Simulation summary

* tantalum zirconium tungsten carbide (TaZr2W3C3) (P3m1, #156): PET-OMat-S (machine-learned potential) arithmetic mean of the Voigt and Reuss shear moduli 92.50 GPa, Young's modulus E in the Hill approximation 243.2 GPa, stiffness matrix element C11 385.1 GPa, stiffness matrix element C12 118.5 GPa, stiffness matrix element C13 143.0 GPa, stiffness matrix element C33 388.5 GPa
* cadmium mercury telluride (Cd2Hg3Te5) (I-4m2, #119): Stillinger-Weber (force field) arithmetic mean of the Voigt and Reuss shear moduli 16.51 GPa, Young's modulus E in the Hill approximation 43.84 GPa, stiffness matrix element C11 66.60 GPa, stiffness matrix element C12 26.68 GPa, stiffness matrix element C13 34.04 GPa, stiffness matrix element C33 59.11 GPa
* Mg3HgO4 (P-43m): SevenNet-0 (machine-learned potential) arithmetic mean of the Voigt and Reuss shear moduli 34.41 GPa, Young's modulus E in the Hill approximation 93.19 GPa, stiffness matrix element C11 132.6 GPa, stiffness matrix element C12 93.49 GPa, stiffness matrix element C44 50.22 GPa, polycrystalline Poisson's ratio ν (Hill average) 0.354
* Ga2S2Te (Cc): PET-MAD-S 1.6 (machine-learned potential) arithmetic mean of the Voigt and Reuss shear moduli 19.65 GPa, Young's modulus E in the Hill approximation 48.69 GPa, polycrystalline Poisson's ratio ν (Hill average) 0.239, polycrystalline longitudinal sound velocity 3.667 km s⁻¹, polycrystalline transverse sound velocity 2.148 km s⁻¹, Debye temperature Θ_D from the average sound velocity 239.9 K
* Zn2PbSeS3 (Cm, #8): PBEsol arithmetic mean of the Voigt and Reuss shear moduli 20.24 GPa, Young's modulus E in the Hill approximation 50.99 GPa, polycrystalline Poisson's ratio ν (Hill average) 0.259, polycrystalline longitudinal sound velocity 3.432 km s⁻¹, polycrystalline transverse sound velocity 1.956 km s⁻¹
* Pb4S3Se (C2/m, #12): r2SCAN arithmetic mean of the Voigt and Reuss shear moduli 31.23 GPa, Young's modulus E in the Hill approximation 79.02 GPa, polycrystalline Poisson's ratio ν (Hill average) 0.265, polycrystalline longitudinal sound velocity 3.580 km s⁻¹, polycrystalline transverse sound velocity 2.024 km s⁻¹, Debye temperature Θ_D from the average sound velocity 222.5 K
* Rb3AuSeS (R3c, #161): PET-OMAD-S (machine-learned potential) arithmetic mean of the Voigt and Reuss shear moduli 7.39 GPa, Young's modulus E in the Hill approximation 19.40 GPa, stiffness matrix element C11 26.41 GPa, stiffness matrix element C12 12.95 GPa, stiffness matrix element C13 11.49 GPa, stiffness matrix element C33 30.85 GPa
* PdAuAgIn (I-4m2): SevenNet-0 (machine-learned potential) arithmetic mean of the Voigt and Reuss shear moduli 15.07 GPa, Young's modulus E in the Hill approximation 43.27 GPa, stiffness matrix element C11 126.1 GPa, stiffness matrix element C12 95.92 GPa, stiffness matrix element C13 109.9 GPa, stiffness matrix element C33 136.6 GPa
* lanthanum rhodium phosphide (LaRhP) (P63/mmc, #194): SevenNet-0 (machine-learned potential) arithmetic mean of the Voigt and Reuss shear moduli 21.01 GPa, Young's modulus E in the Hill approximation 59.58 GPa, stiffness matrix element C11 167.3 GPa, stiffness matrix element C12 138.1 GPa, stiffness matrix element C13 86.80 GPa, stiffness matrix element C33 148.7 GPa
* Co2Sn2Ge (P-3m1): SevenNet-0 (machine-learned potential) (remark: doubtful: it relaxed to a cell whose proportions differ from the given one's by over 8%) arithmetic mean of the Voigt and Reuss shear moduli 20.62 GPa, Young's modulus E in the Hill approximation 58.08 GPa, stiffness matrix element C11 141.7 GPa, stiffness matrix element C12 99.29 GPa, stiffness matrix element C13 91.54 GPa, stiffness matrix element C33 115.0 GPa
* indium gallium aluminum nitride (InGaAlN3) (Cm, #8): SevenNet-0 (machine-learned potential) arithmetic mean of the Voigt and Reuss shear moduli 81.56 GPa, Young's modulus E in the Hill approximation 209.9 GPa, polycrystalline Poisson's ratio ν (Hill average) 0.287, empirical-model Hv 12.31 GPa, polycrystalline longitudinal sound velocity 7.002 km s⁻¹, polycrystalline transverse sound velocity 3.830 km s⁻¹
* half-Heusler ScNiSb: PBEsol arithmetic mean of the Voigt and Reuss shear moduli 72.78 GPa, Young's modulus E in the Hill approximation 180.3 GPa, stiffness matrix element C11 217.6 GPa, stiffness matrix element C12 63.74 GPa, stiffness matrix element C44 70.13 GPa, largest normal-mode wavenumber at the simulation cell's Brillouin-zone center 260.6 cm-1